TASK gives interstitial H near the interface of SiO2 on Si(001) (model 2) (5.3 Å into the amorphous SiO2 from interface 1, bonded to 1 O at charge +1, bonded to 1 Si at charge -1) (remark: one site in one model; shallow levels aren't counted; its depth differs with its charge) a most stable defect charge state with the Fermi energy at the top of the silicon valence band of 1 e and a stable charge q with the Fermi energy at the bottom of the Si conduction band of -1 e.